PBE0-D3(BJ)//ωB97X-D3(BJ) run on gas-phase dissociative ionization e⁻ + MoCl(NCMe) → Mo(NCMe)⁺ (rearranged) + Cl + 2 e⁻, NCMe: acetonitrile (remark: not checked against measurements; a ground state's spin is unsure) finished: E_th (thermochemical, 0 K) = 10.15 eV
optB88-vdW//rev-vdW-DF2 run on O(ads) on Mo(110) predosed with Br to 3.6 atoms per nm², A = 1.12 nm² (remark: the same calculation in rev-vdW-DF2 missed its lab check on clean surfaces) finished: reaction energy of formation from gaseous H2O and gaseous H2 = -1.85 eV, change in E_ads with respect to the pristine surface (positive = less strongly bound) = 0.06 eV
DFT (r2SCAN) run on alpha-Al2O3 (R-3c, No. 167), gold-for-aluminum substitution, q = +2 finished: O Bader charge (mean of 6 atoms, 2.0 Å from defect centre) = -1.29 e, net atomic charge from Bader analysis for one Al atom 2.8 Å from the center of the defect = 2.50 e, Al Bader charge (mean of 3 atoms, 2.9 Å from defect centre) = 2.51 e, O Bader charge (mean of 3 atoms, 3.2 Å from defect centre) = -1.67 e, Al Bader charge (mean of 2 atoms, 3.3 Å from defect centre) = 2.51 e
ωB97M-V//ωB97X-D3(BJ) run on gas-phase dissociation GaH2(SiMe3)⁺ → GaH(SiMe3) + H⁺ (remark: not checked against measurements) finished: dissociation energy at 0 K = 8.79 eV
ωB97M-V/SMD//B3LYP-D4 with 12 explicit outer waters plus a DLPNO-CCSD(T) correction found without them run on aqueous-phase reaction C3H7NO3 = C3H6NO3⁻ + H⁺, ligand, in any protonation state: L-serinate (remark: the method's mean absolute error on like measurements is 1.0 log units) finished: acid dissociation constant (pKa) at 25 °C = 9.6
RPBE run on S at the Ru(0001)/TiN(111) coincidence interface with Ti-terminated TiN, areal solute density 1/1.01 nm⁻², commensurate 16:13 surface cells, θ = 13.9°, ε(TiN) = 0.3%, 0.3% (remark: not checked against measurements; an idealized interface, with no sites tried inside the TiN) finished: E_seg,min (from a bulk Ru substitutional site, negative if bound) = -1.72 eV
r²SCAN ΔSCF run on InGaZnO4 (P2/m, No. 10), iridium-for-gallium substitution, Ga and Zn ordered in rows, charge +2, atom: O with 1 Ir at 1.84 Å, 2 Zn at 2.08 to 2.09 Å and 1 Ga at 2.39 Å, 1.8 Å from the defect (remark: such values missed their lab check) finished: initial-state contribution to the O 1s core-level shift relative to the same site in the perfect crystal = 2.64 eV
DFT-PBEsol run on Ruddlesden-Popper Sr2TiO4 with 2 Ca for Sr in 4 formula units, lowest arrangement found, stress-free, space group Cm (remark: not checked against measurements; its symmetry isn't settled) finished: lowest optical phonon frequency ω(Γ) for the 28-atom cell with no LO-TO correction = 28 cm^-1, highest optic-mode wavenumber at the Brillouin-zone centre (cell of 28 atoms, LO–TO splitting omitted) = 814 cm^-1
DFT (r2SCAN) run on CoSi (P213, No. 198), F bound to the Si vacancy, F coordination: 6 Co + 3 Si, vacancy E_f included, F ref.: HF with H2 evolved, Si ref.: pure element (remark: not checked against measurements) finished: heat of solution without zero-point correction = 5.03 eV, ZPE-corrected solution energy = 4.95 eV
r²SCAN ΔSCF on HSE06 geometries run on SiO2 on the polar faces of GaN, Ga atom (bonded to 3 N at 1.87 to 1.89 Å; 2.3 Å from the defect's centre; 1.0 Å into the GaN from the interface at the Ga face (0001) of GaN) at an O vacancy (charge +2; 1.2 Å into the amorphous SiO2 from the interface at the Ga face (0001) of GaN) in a stack (remark: atoms' shifts narrowly missed their lab check; one small model of the interface; atoms move off their sites) finished: Ga 2p core-level shift relative to the same atom in the defect-free structure = 1.65 eV
r²SCAN on r²SCAN+rVV10 geometries run on hydroxylated monoclinic HfO2(-111), with 2.3 terminal OH and 2.3 bridging OH per nm², surface O atom (bonded to Hf, and to Si of the adsorbate; accepting an H bond from O; level with the adsorbate-free surface's top heavy atom) beside the adsorbed product of the step O-H* + Si2Cl6 → O-Si(SiCl3)Cl2* + HCl (SiCl3 = trichlorosilyl), coverage 0.76 per nm² (remark: the product may have lower forms) finished: ground-state partial charge on O from Bader analysis = -1.46 e, Bader charge on O in the core-hole state, including the charge of the hole = -0.86 e
r²SCAN+rVV10 run on non-crystalline SiO2 with 4.1 surface OH groups per square nanometer, reaction C2H2N3* + H* → triazole at a full inhibitor layer of 1,2,4-triazole (bound by triazole + OH* → C2H2N3* + H2O; 3.4 per nm²), supercell area of 1.45 nm² (remark: one patch of a glass that a learned potential made; the slab has a lower form) finished: d_TS(H–N) of the bond formed in the reaction = 1.06 Å, d_TS(O–Si) of the bond formed in the reaction = 2.21 Å, O–H separation at the saddle point for the bond that breaks = 1.56 Å, N–Si separation at the saddle point for the bond that breaks = 1.84 Å, lower limit of the transition-state imaginary frequency = 173 cm^-1, ZPVE contribution to the activation energy = -0.01 eV